crystal	space group	system	theory	remark	defect formation enthalpy ΔHf [eV]
tetragonal Ti₂NiAl	I4/mmm	neutral vacancy on the Ni sublattice (VNi), supercell size: 32 atoms, reference: pure elements	optPBE-vdW	doubtful: it includes the strain energy of another functional's geometry	1.22